Calculated properties

Crystal & Space group & Case & Method & Remark & Result \\
\hline
amorphous In-Zn-O with In:Zn = 1:5 & - & O atom (bonded to 3 In and 1 Zn at 2.18 to 2.24 Å), quenched sample no. 3, free of defects & LAK on r²SCAN geometries & such values missed their lab check; a learned potential made the glass & quadrupole coupling C_Q of ¹⁷O -1.03 MHz \\
gaseous CoCl2(thf) & - & name: dichloro(tetrahydrofuran)cobalt & ωB97M-V//ωB97X-D3(BJ) & - & Co 3d share of the orbital emptied by vertical ionization 78 %; Cl 3p share of the orbital emptied by vertical ionization 20 %; root-mean-square radius of the orbital emptied by vertical ionization 1.3 Å \\
4H-carborundum & - & P substituting for Si adjacent to Sc substituting for Si, 4H polytype, charge +1, spin 1/2, on the quasi-cubic site of Si and the quasi-cubic site of Si, about C1 symmetry, nucleus: Si with 4 C at 1.87 to 1.88 Å, 1.87 Å from the atom with the most spin & r²SCAN on HSE06 geometries & the isotropic part lacks core polarization & isotropic ²⁹Si hyperfine coupling a 23.1 MHz; axial ²⁹Si hyperfine coupling b (A∥ = a + 2b) -0.81 MHz \\
HfZrO$_{4}$ (hafnium zirconate) & P2$_{1}$ & Li substituting for Hf, chemically ordered alloy & DD-RSH-CAM & this charge state isn't settled & distance from the Li atom to its nearest neighbour, O (charge +3) 1.85 Å; displacement of the Li atom from the lattice site (charge +3) 0.68 Å; distance from the Li atom to its nearest neighbour, O (charge +2) 1.88 Å; displacement of the Li atom from the lattice site (charge +2) 0.79 Å \\
monoclinic ZrO2 & P21/c & La on Zr's site next to Ta on Zr's site, charge -1, spin 1/2, about C1 symmetry, nucleus: Zr with 7 O at 2.02 to 2.29 Å, 3.96 Å from the atom with the most spin & PBEsol on HSE06 geometries & hardly checked against measurements for such a metal; the isotropic part lacks core polarization & axial ⁹¹Zr hyperfine coupling b (A∥ = a + 2b) 1.61 MHz \\
β-Si3N4(0001) with 6.0 NH2 and 6.0 NH per nm² & - & reaction N-H* + HfCl4 → N-HfCl3* + HCl (first ligand exchange), 1.50 nm² cell & r²SCAN+rVV10 & this method missed its lab check on barriers; a higher saddle may lie on the way; a lower path may exist & activation barrier (from the adsorbed state) 0.90 eV \\
clean (110) surface of molybdenum & - & band of the up-and-down vibration of H bonded to three Mo (mixed with the in-plane vibration of H bonded to three Mo; the lower in wavenumber of 2 such; one mode per cell) at the reacting site after the step SiH3* → SiH2* + H* (earlier: SiH4 dissociates at its bond to H), A$_{cell}$ = 1.1 nm² & GGA-PBEsol & such values missed their lab check in r2SCAN+rVV10; the product may have lower forms & harmonic wavenumber 1126 cm-1 \\
product complex of the gas-phase protolysis RuOF4 + (CH3)3CNH2 → RuO((CH3)3CNH)F3 + HF & - & spin-zero state & ωB97M-V//ωB97X-D3(BJ) & not checked against measurements & enthalpy at 298 K relative to the separated reactants -135.0 kJ/mol \\
3C-gallium monophosphide & - & Si substituting for Ga adjacent to Te substituting for P, charge +1, spin 1/2, about C3v symmetry, nucleus: Ga with 4 P at 2.36 to 2.37 Å, 7.74 Å from the atom with the most spin, mean of 6 alike & DD-PBE0 on HSE06 geometries & this charge is never the stable one; rough, as it's sensitive to the k-mesh; the isotropic part lacks core polarization & isotropic ⁶⁹Ga hyperfine coupling a 16.8 MHz; axial ⁶⁹Ga hyperfine coupling b (A∥ = a + 2b) 0.58 MHz \\
CH$_{3}$C(O)OOH + SiH$_{3}$(CH$_{3}$) reaction yielding CH$_{3}$COOH + SiH$_{2}$(OH)(CH$_{3}$) in water & - & 1 M undissociated species in pure water, implicit solvent only & ωB97M-V/SMD//B3LYP-D4 & checked against only a few measurements & Gibbs energy of reaction at 25 °C -426.7 kJ/mol; electronic energy of reaction -434.5 kJ/mol \\
amorphous oxide with a metal composition of In:Ga:Zn = 2:1:3 & - & In atom (bonded to 6 O; 3.38 Å from the defect) at an O vacancy holding two H (charge +2; as one H on metal and a hydroxyl; the missing O was bonded to 3 In and 1 Zn; nearest metals In at 2.0 Å, Zn at 2.3 Å, In at 2.4 Å, In at 2.8 Å and Zn at 2.8 Å) & LAK on r²SCAN geometries & such values missed their lab check, which had only other elements; a learned potential made the glass & quadrupole coupling C_Q of ¹¹⁵In -230 MHz \\
gaseous HfMeCl & - & name: chloro(methyl)hafnium & G0W0@ωB97X-D3(BJ)//ωB97X-D3(BJ) & not checked against measurements & binding energy of occupied level 7 (counted from the highest, with levels of like energy grouped) 24.3 eV \\
layered hexagonal Al$_{0.75}$Sc$_{0.25}$N co-doped with 2.08 cat% Mg and 2.08 cat% Hf, held flat & - & zero stress, one Al$_{34}$Sc$_{12}$HfMgN$_{48}$ special quasirandom structure (SQS) & r²SCAN+rVV10 & - & effective coordination number of Hf 4.9; mean bond length of Hf 2.078 Å; effective coordination number of N 4.5; mean bond length of N 2.002 Å \\
bixbyite indium sesquioxide & Ia-3 & Tc substituting for In, charge +3, spin 1/2, on the In site with 6 O at a mean 2.19 Å, about C2 symmetry, nucleus: In with 5 O at 2.08 to 2.20 Å, 3.48 Å from the atom with the most spin, mean of 2 alike & HSE & the sign means little, as η is near 1 & quadrupole coupling eQVzz/h of ¹¹⁵In 79.2 MHz; field-gradient asymmetry η 0.98 \\
monoclinic hafnium dioxide & P2$_{1}$/c & interstitial Cu atom, defect charge of +1 & r²SCAN & - & distance from Cu to Hf (the nearest Hf) 2.56 Å; stretching force constant between Cu and Hf (the nearest Hf) 5.5 eV/Å² \\
W(110) with 5.3 Cl/nm² on the terrace & - & etch step *WOCl2 + *Cl → WOCl3(g) (the W is an adatom, and takes Cl from the terrace), A = 1.13 nm² per surface cell & r²SCAN+rVV10 & not checked against measurements; a higher saddle may lie on the way; the open-shell product is less sure; the saddle may be that of another motion & overall barrier (largest rise from any state to a later one, desorption included) 5.15 eV \\
Ca-Zr co-doped wurtzite AlN with 16.7% Ca and 16.7% Zr on the cation sites & - & uniform switching path through layered-hexagonal, (0001) film, ε$_{biax}$ = -3%, one quasirandom Al$_{32}$Ca$_{8}$Zr$_{8}$N$_{48}$ cell & r²SCAN+rVV10 & not checked against measurements; the saddle didn't fully converge & switching barrier 449.3 meV per formula unit \\
wurtzite gallium mononitride & - & S substituting for N adjacent to a N vacancy, charge +1, C1 symmetry, local vibrational mode: the highest of 3, in a phonon gap & PBEsol at r²SCAN's lattice & its lab check passed, but had no case like this & harmonic wavenumber 387 cm-1 \\
the gas-phase protolysis Ti(CH3)2Cp2 + CH3OH → Ti(CH3O)(CH3)2Cp + CpH & - & - & ωB97X-D3(BJ) & - & reaction entropy at 298 K and 1 bar 44.2 J/(mol K); zero-point contribution to the reaction enthalpy -11.4 kJ/mol \\
Mo(CO)6/SiCl4/H2 thermal ALD of MoSi2 on Si-terminated hexagonal MoSi2(10-11) & - & doses: 10 Pa for 2 s then 100 Pa for 10 s then 100 Pa for 10 s, with 5 s purges & a mean-field microkinetic model on RPBE//rev-vdW-DF2 (worse than guessing on published processes) & this model missed its lab check; the model has no sink for the precursor's carbon, so any that stays limits growth; no growth of MoSi2; that may be false, as this functional puts deposition too far uphill & net Mo growth per cycle (400 °C) 0.00 atoms/nm²; net Si growth per cycle (400 °C) 0.00 atoms/nm² \\
MoOCl$_{4}$ on a clean germanium (100) surface, p(2×2) reconstruction with asymmetric (buckled) dimers & - & 0.78 intact molecules per nm² & rev-vdW-DF2//r²SCAN+rVV10 & the same calculation in r2SCAN+rVV10 missed its lab check; at best metastable, as a reacted form is lower in r2SCAN+rVV10 & adsorption energy (negative if bound) -2.17 eV \\
gas-phase silyl group transfer between Ti(CH$_{3}$)Cl$_{3}$ and SiHCl$_{3}$ producing Ti(SiCl$_{3}$)Cl$_{3}$ and CH$_{4}$ & - & - & CCSD(T)//ωB97X-D3(BJ) & not checked against measurements & reaction enthalpy at 298 K -0.8 kJ/mol \\
P21/c HfO$_{2}$ with 3.12% of the cations replaced by Y and 3.12% by P & - & zero stress, one Hf$_{30}$YPO$_{64}$ special quasirandom structure (SQS) & HSE & not checked against measurements & calculated band gap (counting any defect levels) 5.84 eV \\
solid Ni(C8H16N3S2)2 (C8H16N3S2 has SMILES CCN(CC)C([S-])=NC(=S)N(C)C) & - & molecular crystal, space group P21/c, 2 formula units per primitive cell & rev-vdW-DF2 & - & lowest optical phonon wavenumber at Γ 21 cm-1 \\